Task: estimate the transition-state theory on HSE06-D3(BJ)//r2SCAN+rVV10 result for the reaction AsH3(g) → AsH2* + H* (dissociative adsorption; AsH2 goes to the Si atom and H to the Ge atom) at the two atoms of one dimer (bare Si and bare Ge) on H-terminated Si(001)-(2×1) except at the reaction site (cell cross-section 2.36 nm² parallel to the surface) (remark: r2SCAN+rVV10 missed its lab check on barriers).
Answer: log10 of the number of barrier crossings per second per free site from the gas at 1 Torr, 600 °C 4.6, log10 of the number of barrier crossings per second per free site from the gas at 1 Torr, 800 °C 4.2, log10 of the number of barrier crossings per second per free site from the gas at 1 Torr, 1000 °C 4.1, log10 of the rate constant in s⁻¹ from the adsorbed state at 400 °C 8.2, log10 of the rate constant in s⁻¹ from the adsorbed state at 600 °C 9.2 and log10 of the rate constant in s⁻¹ from the adsorbed state at 800 °C 9.8